* MgZnO2 (P63mc), neutral O vacancy (next to 3 Mg and 1 Zn), 32-atom cell, from the pure elements: DFT-LDA (remark: doubtful: it includes the strain energy of another functional's geometry) formation energy E_f 6.03 eV
* In4Ga3BP8 (P2), neutral V_P defect (site 3 of 4), 32-site supercell, all Δμ = 0 relative to the elemental phases: GGA-PBEsol formation energy E_f 2.08 eV
* CsCuSe4 (P2_12_12_1), neutral V_Cs defect, 48-site supercell, all Δμ = 0 relative to the elemental phases: WC (remark: doubtful: it includes the strain energy of another functional's geometry) formation energy E_f 3.56 eV
* CaYPd6 (P4/mmm), neutral V_Pd defect (next to 2 Ca, 8 Pd and 2 Y), 32-site supercell, all Δμ = 0 relative to the elemental phases: GGA-PBEsol formation energy E_f 1.32 eV
* LaPdGaN (P4/nmm), neutral Ga_Pd defect, 32-site supercell, all Δμ = 0 relative to the elemental phases: r2SCAN+SOC formation energy E_f 0.69 eV
* MgPt9Al2 (P4/mmm), neutral Mg_Pt defect (site 2 of 4), 48-site supercell, all Δμ = 0 relative to the elemental phases: HSE (remark: doubtful: it includes the strain energy of another functional's geometry) formation energy E_f -1.13 eV
* BaCaCdSb2 (Cmc2_1), neutral Cd_i defect, 30-site supercell, all Δμ = 0 relative to the elemental phases: GGA-PBEsol formation energy E_f 0.99 eV
* AgAu3Cu2Sn2 (Pm), neutral Au_Cu defect (next to 2 Ag, 3 Au, 2 Cu and 3 Sn), 32-site supercell, all Δμ = 0 relative to the elemental phases: HSE (remark: doubtful: it includes the strain energy of another functional's geometry) formation energy E_f -0.01 eV
* CsZnAs (P-6m2), neutral Cs vacancy, 36-atom cell, from the pure elements: MACE-MPA-0 (machine-learned potential) formation energy E_f 1.03 eV
* Hf4Cr2CN5 (P-3m1), neutral Hf_Cr defect, 48-site supercell, all Δμ = 0 relative to the elemental phases: PET-OMat-S (machine-learned potential) formation energy E_f -2.99 eV
* protactinium diphosphide (PaP2) (P4/nmm), neutral V_P defect (5-fold site), in the phosphorus-rich limit, using a cell of 24 atoms: r²SCAN formation energy E_f 3.25 eV
* Sc4Pd2AgIn (R-3m), neutral V_Pd defect, 32-site supercell, all Δμ = 0 relative to the elemental phases: MACE-MPA-0 (machine-learned potential) formation energy E_f 2.43 eV
* LaPt6Ga4 (P-6m2), neutral Pt vacancy (11-fold site), 33-atom cell, from the pure elements: r2SCAN+SOC (remark: doubtful: it includes the strain energy of another functional's geometry) formation energy E_f 1.29 eV
* ScSb (P63/mmc), neutral Sc-on-Sb antisite (site 2 of 2), 32-atom cell, Sb-rich: r2SCAN+SOC (remark: doubtful: it includes the strain energy of another functional's geometry) formation energy E_f 6.94 eV
* Ti3In (Pm-3n), neutral Ti_In defect, in the indium-rich limit, using a cell of 32 atoms: DFT-LDA (remark: doubtful: it includes the strain energy of another functional's geometry) formation energy E_f 1.22 eV
* MgCd2SeTe2 (Cm), neutral V_Se defect (next to 2 Cd and 2 Mg), 36-site supercell, all Δμ = 0 relative to the elemental phases: HSE formation energy E_f 3.65 eV
* Hf3Rh2CuGaAl2 (Cm), neutral V_Hf defect (site 2 of 2), 27-site supercell, all Δμ = 0 relative to the elemental phases: HSE (remark: doubtful: it includes the strain energy of another functional's geometry) formation energy E_f 3.79 eV
* La10Sn3Sb3 (P-62m), neutral La vacancy (next to 10 La, 3 Sb and 2 Sn), 32-atom cell, from the pure elements: WC (remark: doubtful: it includes the strain energy of another functional's geometry) formation energy E_f 2.49 eV
* KLi6IrO6 (R-3m), neutral Ir_Li defect, 28-site supercell, all Δμ = 0 relative to the elemental phases: DFT-LDA (remark: doubtful: it includes the strain energy of another functional's geometry) formation energy E_f 5.04 eV
* Sn3Ge3Si (Cm), neutral V_Si defect (next to 1 Ge, 1 Si and 2 Sn), 42-site supercell, all Δμ = 0 relative to the elemental phases: HSE (remark: doubtful: it includes the strain energy of another functional's geometry) formation energy E_f 2.21 eV
* copper(I) phosphide (Cu3P) (P6_3cm), neutral V_Cu defect (site 4 of 4), in the phosphorus-rich limit, using a cell of 24 atoms: DFT-LDA (remark: doubtful: it includes the strain energy of another functional's geometry) formation energy E_f 0.29 eV
* Zr3Ni4Sb2As2 (Fmm2), neutral Li_i defect, 33-site supercell, all Δμ = 0 relative to the elemental phases: GGA-PBEsol formation energy E_f -1.19 eV
* Hf2Zr5NbN8 (P2/m), neutral N vacancy (next to 2 Hf and 4 Zr), 32-atom cell, from the pure elements: HSE (remark: doubtful: it includes the strain energy of another functional's geometry) formation energy E_f 3.35 eV
* TiNiCu4Al2 (Pmmm), neutral Ni-on-Ti antisite, 32-atom cell, from the pure elements: optB86b-vdW (remark: doubtful: it includes the strain energy of another functional's geometry) formation energy E_f 0.00 eV
* Ca3Y3AgS8 (R-3m), neutral V_S defect (6-fold site), 30-site supercell, all Δμ = 0 relative to the elemental phases: PET-OMat-S (machine-learned potential) formation energy E_f 4.71 eV
* LiLa2RuO6 (P2_1/c), neutral H_i defect, 40-site supercell, all Δμ = 0 relative to the elemental phases: GGA-PBEsol (remark: not the ground state) formation energy E_f -0.34 eV
* TiTaAl4 (I-4m2), neutral V_Ta defect, 24-site supercell, all Δμ = 0 relative to the elemental phases: HSE (remark: doubtful: it includes the strain energy of another functional's geometry) formation energy E_f 1.01 eV
* Y5Ni2Sn (Fmmm), neutral V_Y defect (14-fold site), 32-site supercell, all Δμ = 0 relative to the elemental phases: DFT-LDA (remark: doubtful: it includes the strain energy of another functional's geometry) formation energy E_f 1.91 eV
* TaPt9Ga2 (P4/mmm), neutral V_Ga defect, 24-site supercell, all Δμ = 0 relative to the elemental phases: PET-MAD-S 1.6 (machine-learned potential) formation energy E_f 2.30 eV
* Y2ScInN4 (Pmm2), neutral V_Y defect (site 2 of 2), 32-site supercell, all Δμ = 0 relative to the elemental phases: MACE-MPA-0+D3(BJ) (machine-learned potential) formation energy E_f 7.26 eV
* BaPt4Pd8 (C2/m), neutral Pd_i defect, 26-site supercell, all Δμ = 0 relative to the elemental phases: GGA-PBEsol formation energy E_f 1.60 eV
* Ca2YAgSe4 (P2/m), neutral V_Ag defect, 32-site supercell, all Δμ = 0 relative to the elemental phases: r²SCAN formation energy E_f 0.89 eV